Simulation summary

Calculations on K2SF2Cl4 (space group I4/mmm) with r²SCAN yield a mean atomic volume of 23.0 Å3/atom.
Calculations on Ag3Hf (space group Pm-3m) with r²SCAN yield a mean atomic volume of 18.5 Å3/atom.